YPd3S4 (space group Pm-3n) was studied in r²SCAN, where its nearest-neighbour Pd–S distance equals 2.36 Å and its nearest-neighbour Y–S distance equals 2.89 Å.
Within r²SCAN, Ti₂AlC (space group R3m) is found to have a nearest-neighbour Ti–C distance of 2.09 Å and a nearest-neighbour Ti–Al distance of 2.89 Å.
AgPdCrO4 (space group Imma) was studied in r2SCAN+U, where its nearest-neighbour Cr–O distance equals 1.99 Å, its nearest-neighbour Pd–O distance equals 2.04 Å and its nearest-neighbour Ag–O distance equals 2.18 Å.
Within r²SCAN, Rb₂Cu₂TiS₄ (space group P4₂/mcm) is found to have a nearest-neighbour Ti–S distance of 2.27 Å, a nearest-neighbour Cu–S distance of 2.35 Å and a nearest-neighbour Rb–S distance of 3.47 Å.
Within r2SCAN+rVV10, diindium pentatelluride (space group I4/m) is found to have a nearest-neighbour In–Te distance of 2.83 Å and a NN Te–Te separation of 3.04 Å.
BaLaAlO₄ (space group P2₁2₁2₁) was studied in r²SCAN, where its nearest-neighbour Al–O distance equals 1.75 Å, its nearest-neighbour La–O distance equals 2.39 Å and its nearest-neighbour Ba–O distance equals 2.54 Å.
Mg₃Sn (space group P6₃/mmc) was studied in r²SCAN, where its NN Mg–Mg separation equals 3.12 Å and its nearest-neighbour Mg–Sn distance equals 3.14 Å.
Y₂CBr₂ (space group R3̄m) was studied in r2SCAN+rVV10, where its nearest-neighbour Y–C distance equals 2.54 Å and its nearest-neighbour Y–Br distance equals 2.89 Å.
K₂AlF₅·H₂O (space group Cmcm) was studied in r²SCAN, where its nearest-neighbour O–H distance equals 0.97 Å, its nearest-neighbour H–F distance equals 1.75 Å, its nearest-neighbour Al–F distance equals 1.78 Å and its nearest-neighbour K–F distance equals 2.68 Å.
WO₃N₂H₄ (space group P3₂21) was studied in r2SCAN+U+rVV10, where its nearest-neighbour N–H distance equals 1.03 Å and its nearest-neighbour W–O distance equals 1.75 Å.
Within r²SCAN, thorium nitride chloride (space group P4/nmm) is found to have a nearest-neighbour Th–N distance of 2.35 Å and a nearest-neighbour Th–Cl distance of 3.21 Å.
Cs₂LiScCl₆ (space group R3̄m) was studied in r2SCAN+rVV10, where its nearest-neighbour Sc–Cl distance equals 2.48 Å, its nearest-neighbour Li–Cl distance equals 2.52 Å and its nearest-neighbour Cs–Cl distance equals 3.61 Å.